[r2SCAN+rVV10] clean iridium (111) surface, reaction aniline → NHPh* + H* (by N-H scission), 1.02 nm² cell: N–H separation at the saddle point for the bond that breaks = 1.53 Å, lower bound on the imaginary frequency of the transition state = 999 cm-1, zero-point energy correction to the transition-state energy relative to the separated reactants = -0.21 eV
[r2SCAN+rVV10] (101)-oriented alpha-cristobalite SiO2 with a silanol number of 4.9 OH/nm2 (all single silanols), reaction O-SiH2I* + NH2 → O-SiHI* + NH3 (hydrogen abstraction by a radical; following O-H* + SiH2I2 → O-SiH2I* + HI; the grafted Si is bonded to one O of the surface), 1.63 nm² cell: TS bond length of the new N-H bond = 1.64 Å, saddle-point distance R(Si···H) of the bond broken in the reaction = 1.54 Å, lower bound on the imaginary frequency of the transition state = 308 cm-1
[r2SCAN+rVV10] clean tungsten (110) surface, reaction pyrrole → NC4H4* + H* (by N-H scission), 1.13 nm² cell: N–H separation at the saddle point for the bond that breaks = 1.37 Å, lower bound on the imaginary frequency of the transition state = 1362 cm-1
[r2SCAN+rVV10] clean copper (111) surface, reaction benzotriazole → C6H4N3* + H* (by N-H scission), 0.88 nm² cell: N–H separation at the saddle point for the bond that breaks = 1.43 Å, lower bound on the imaginary frequency of the transition state = 1295 cm-1, zero-point energy correction to the transition-state energy relative to the separated reactants = -0.22 eV
[r2SCAN+rVV10] Co(0001), with a full layer of H in fcc hollows, reaction aniline → NHPh* + H* (by N-H scission), 0.84 nm² cell: N–H separation at the saddle point for the bond that breaks = 1.60 Å, lower bound on the imaginary frequency of the transition state = 732 cm-1, zero-point energy correction to the transition-state energy relative to the separated reactants = -0.18 eV
[r2SCAN+rVV10] AlN (10-10) facet with one Al–NH2 bond per top Al and one N–H bond per top N, reaction N-AlMe(OiPr)* + N → N-AlMe(OCMe2)* + NH (hydrogen abstraction by a radical; following N-H* + AlMe2(OiPr) → N-AlMe(OiPr)* + CH4; the grafted Al is bonded to one N and one NH2 of the surface), 0.93 nm² cell: TS bond length of the new N-H bond = 1.26 Å, saddle-point distance R(C···H) of the bond broken in the reaction = 1.40 Å, lower bound on the imaginary frequency of the transition state = 1346 cm-1
[r2SCAN+rVV10] clean TiN(100), etch step *NH2 + *NH → *N + NH3(g) (NH3 forming from NH2 and a neighbouring NH; once the site has reacted with 3 HF), 1.16 nm² cell: r(N-H) at the TS, bond formed = 1.38 Å, interatomic N-H distance in the activated complex (bond cleaved by the reaction) = 1.20 Å, N-Ti interatomic distance at the saddle point, shorter of two bonds the reaction breaks = 2.13 Å, r‡(N-Ti), longer of two cleaved bonds = 2.80 Å, lower bound on the imaginary frequency of the transition state = 1046 cm-1
[r2SCAN+rVV10] Si3N4(0001) (β phase, bare surface), etch step *NH2 + *NH → *N + NH3(g) (NH3 forming from NH2 and a neighbouring NH; once the site has reacted with 3 HF), 1.50 nm² cell (remark: the surface is metastable, as it has a lower form): r(N-H) at the TS, bond formed = 1.37 Å, interatomic N-H distance in the activated complex (bond cleaved by the reaction) = 1.33 Å, N-Si interatomic distance at the saddle point, shorter of two bonds the reaction breaks = 1.77 Å, r‡(N-Si), longer of two cleaved bonds = 3.23 Å, lower bound on the imaginary frequency of the transition state = 1482 cm-1
[r2SCAN+rVV10] clean molybdenum (110) surface, reaction imidazole → N2C3H3* + H* (by N-H scission), 1.12 nm² cell: N–H separation at the saddle point for the bond that breaks = 1.38 Å, lower bound on the imaginary frequency of the transition state = 1437 cm-1
[r2SCAN+rVV10] bare cubic TaN(100), distorted, etch step *NH + HCl(g) → Cl (on 1 Ta) + *NH-H (HCl splitting its H-Cl bond; once the site has reacted with 1 HCl), 1.54 nm² cell (remark: the ideal slab's distortion is peculiar to this cell): r(N-H) at the TS, bond formed = 1.52 Å, interatomic Cl-H distance in the activated complex (bond cleaved by the reaction) = 1.43 Å, lower bound on the imaginary frequency of the transition state = 448 cm-1
[r2SCAN+rVV10] (10-10)-oriented GaN with one Ga–OH bond per surface Ga and one N–H bond per surface N, etch step *NH + HF(g) → F (on 1 H) + *NH-H (HF splitting its H-F bond), 0.99 nm² cell (remark: the path only exchanges a proton, and ends with the molecule whole): N-H distance at the transition state (a bond that the reaction forms) = 2.21 Å, fluorine–hydrogen separation in the transition state for the bond that breaks = 0.95 Å, lower bound on the imaginary frequency of the transition state = 397 cm-1